{"formula": "Cs2ScInBr6", "sg": "R-3", "xc": "r2SCAN+rVV10", "elastic modulus c15 [GPa]": 1.9}
{"formula": "κ-Al2O3", "experiment": "density 3.72 g/cm³ (κ); Al2O3 (R-3c): shear modulus 162 GPa (isotropic average); Al2O3 (phase not stated): Young's modulus 400 GPa (platelets), bulk modulus 252 GPa (300 K); Al2O3 (α, R-3c): Poisson's ratio 0.22", "xc": "r²SCAN", "rigidity modulus [GPa]": 117, "modulus of elasticity [GPa]": 298, "Poisson's ratio": 0.28, "volumetric mass density [g/cm³]": 3.77, "bulk modulus [GPa]": 222, "AU": 0.13}
{"formula": "perovskite KCoF3", "sg": "Pm-3m", "xc": "r2SCAN+U", "n-type DOS effective mass [m_e]": 38, "effective density of states for electrons at T = 300 K [per cm³]": 6e+21, "energy of the next same-spin conduction band above the lowest conduction band [eV]": 0.83, "hole eff. mass [m_e]": 13, "hole DOS effective mass [m_e]": 21, "VB effective density of states at 300 K [per cm³]": 2.4e+21}
{"formula": "InGaNpCl6", "sg": "P42nm", "xc": "r2SCAN+U", "indium 5s occupation number per atom": 1.9, "In 5s-band center vs. VBM (occupied states) [eV]": -1.98, "indium 5p occupation number per atom": 0.7, "gallium 4s occupation number per atom": 1.9, "Ga 4s-band center vs. VBM (occupied states) [eV]": -3.00, "gallium 4p occupation number per atom": 0.7}
{"formula": "MgPd8Ga2", "sg": "C2/m", "xc": "r²SCAN", "elastic modulus c11 [GPa]": 207, "elastic modulus c12 [GPa]": 138, "elastic modulus c13 [GPa]": 99.0, "elastic modulus c22 [GPa]": 209, "elastic modulus c23 [GPa]": 129, "elastic modulus c33 [GPa]": 232}
{"formula": "Th2Ni2Te", "sg": "C2/m", "xc": "r²SCAN", "mean Bader charge on thorium atoms [e]": 1.63, "mean Bader charge on nickel atoms [e]": -1.00, "mean Bader charge on tellurium atoms [e]": -1.25}
{"formula": "Sc3MgIr4", "sg": "R-3m", "xc": "r²SCAN", "total DOS at the Fermi energy calculated with SOC [per eV per atom]": 0.32, "spin-orbit-corrected cohesive energy E_coh [eV atom⁻¹]": 5.85}
{"formula": "RbZnSb", "sg": "P-6m2", "xc": "r2SCAN+rVV10", "nearest-neighbour bond length d(Zn–Sb) [Å]": 2.61, "nearest-neighbour bond length d(Rb–Zn) [Å]": 3.82}